KTi5Se8 (potassium titanium selenide) [C2/m, no. 12], (100) face, terminated by Se over Ti | DFT (r2SCAN) | out-of-plane displacement of outer selenium atoms (positive away from the slab centre): 0.04 angstrom